With rev-vdW-DF2//r²SCAN+rVV10, we obtain for the reaction Hf(NEtMe)4 → C12H31HfN4* + H* (by C-H scission; Hf(NEtMe)4 = tetrakis(ethylmethylamido)hafnium) on bare Ru(0001) (1.01 nm² cell) (remark: r2SCAN+rVV10 missed its lab check on barriers; crowded by its periodic images) an activation energy Ea referenced to the adsorbed state of 0.39 eV and a transition-state level, with the zero of energy at the separated reactants of -2.70 eV.

Calculations on the reaction OH* + Hacac → acac* + H2O (Hacac = acetylacetone (enol)) on TiN(111) surface with a full O monolayer at bulk-continuation N sites, one in three O present as O-H (0.93 nm² supercell) with rev-vdW-DF2//r²SCAN+rVV10 (remark: r2SCAN+rVV10 missed its lab check on barriers; a higher saddle may lie on the way) yield an activation energy Ea referenced to the adsorbed state of 3.01 eV and a transition-state level, with the zero of energy at the separated reactants of 2.06 eV.

With r²SCAN+rVV10, we obtain for the reaction Cl* + H* → HCl(g) (recombinative desorption) with one atom from each of two neighbouring top atoms that aren't dimerised (SiH-Cl and SiH-H) on otherwise H-covered Si(001)-2×1, strained by −3.0% in its plane (2.22 nm² cell) (remark: this method missed its lab check on barriers; a lower path may exist) an activation barrier of 2.03 eV and a reverse reaction barrier relative to the adsorbed product state of 1.31 eV.

Calculations on the reaction Si-O + H2O → Si-OH + H-O of one molecule with one Si-O bond in OSG (SiCOH) with a Si-CH2-Si to Si-O-Si ratio of 1:3 (Si32C16O48H32 cell) (at the bond with the lowest TS energy found) with r²SCAN on r²SCAN+rVV10 geometries (remark: barely checked against measurements; the glass is a bond-switching model; probably about 0.2 eV too low, to judge by coupled cluster on molecules) yield an activation energy relative to the molecule's lowest-energy state next to the bond of 1.30 eV.

Calculations on the reaction Hf(OtBu)4 → Hf(OtBu)3* + OtBu* (Hf(OtBu)4 = tetrakis(tert-butoxo)hafnium) on amorphous Ta2O5 with 4.7×10¹⁴ OH/cm² (1.27 nm² supercell) with HSE06-D3(BJ)//r²SCAN+rVV10 (remark: r2SCAN+rVV10 missed its lab check on barriers; crowded by its periodic images; one patch of a glass that a learned potential made; the slab has a lower form) yield an activation energy Ea referenced to the adsorbed state of 0.75 eV and a transition-state level, with the zero of energy at the separated reactants of -1.76 eV.

With HSE06-D3(BJ)//r²SCAN+rVV10, we obtain for the reaction O-H* + O-MoF5* → (O)2MoF4* + HF (later ligand exchange; following O-H* + MoF6 → O-MoF5* + HF; the grafted Mo is bonded to one O of the surface) on hydroxylated α-Al2O3 substrate, (0001) face, bridging OH site density 15.3 nm⁻² (1.37 nm² surface cell) (remark: r2SCAN+rVV10 missed its lab check on barriers; a higher saddle may lie on the way; a lower path may exist) an activation barrier of 1.58 eV and a reverse reaction barrier relative to the adsorbed product state of 1.10 eV.

With ωB97M-V//r²SCAN+rVV10, we obtain for the ligand transfer F* + SiHCl(CH3)2 → Cl* + SiHF(CH3)2, which hands Cl to the added Hf atom (originally bonded to 6 F) on HfF4(100) with one added HfF4 unit (1.52 nm² cell) (remark: r2SCAN+rVV10 missed its lab check on barriers) an activation energy Ea, referenced to the adsorbed state of 0.73 eV, a relative energy of the transition state, with the separated reactants as zero of -0.04 eV, an activation energy of the reverse reaction, measured from the adsorbed products of 0.89 eV and an overall energy barrier, desorption included (largest energy rise from any state to any later state) of 0.79 eV.

With optB88-vdW//r²SCAN+rVV10, we obtain for the reaction OH* + aniline → NHPh* + H2O on OH/NH-covered β-Si3N4(0001), with 6.0 OH nm⁻² and 6.0 NH nm⁻² (1.50 nm² supercell) (remark: r2SCAN+rVV10 missed its lab check on barriers; the slab has a lower form) an activation energy Ea referenced to the adsorbed state of 2.51 eV and a transition-state level, with the zero of energy at the separated reactants of 1.65 eV.